Calculated properties

N on Si's site near the interface of pseudomorphic Si0.75Ge0.25 on Si(001), z = 7.2 Å into Si, with z = 0 at interface 1 by r2SCAN meta-GGA (remark: one site in one model; shallow levels aren't counted) => stable charge state q at EF = EV (Si0.75Ge0.25) 0.00 e, stable charge state for the Fermi level at the Si0.75Ge0.25 conduction band minimum -1 e
silicon vacancy near the interface between SiO2 and Si0.75Ge0.25(001) strained to the Si lattice, 5.0 angstroms inside the Si0.75Ge0.25 from interface 1, at a site with 1 Ge and 3 Si bonds by r2SCAN meta-GGA (remark: one site in one model; shallow levels aren't counted; a nearby site is lower; a lower state of another sort isn't counted) => stable charge state q at EF = EV (Si0.75Ge0.25) 0.00 e, stable charge state for the Fermi level at the Si0.75Ge0.25 conduction band minimum -2 e